Simulation summary

Q: What does r²SCAN on r²SCAN+rVV10 geometries give for a surface Al atom (bonded to 5 O, and to N of the adsorbate; 1.9 Å below the adsorbate-free surface's top heavy atom) beside intact adsorbed HNMe2 on amorphous Al2O3 surface with OH at an areal density of 7.2 nm⁻² (0.90 nm⁻² coverage) (remark: one small patch, and a learned potential made the glass; the surface is metastable, as it has a lower form)?
A: The initial-state Bader charge of Al (no core hole) is 2.51 e and the q_Bader(Al) with the core hole (hole charge included) is 2.92 e.

Q: What does r²SCAN on r²SCAN+rVV10 geometries give for a surface Al atom (bonded to 3 N, and to Cl of the adsorbate; level with the adsorbate-free surface's top heavy atom; Al-N 1.84 to 1.94 Å, Al-adsorbate Cl 2.24 Å; one of 2 alike) beside intact adsorbed TiCl4 on clean (10-10)-oriented AlN surface (1.08 nm⁻² coverage) (remark: partly dissociated, with a bond stretched by over 18%)?
A: The initial-state Bader charge of Al (no core hole) is 2.40 e and the q_Bader(Al) with the core hole (hole charge included) is 2.63 e.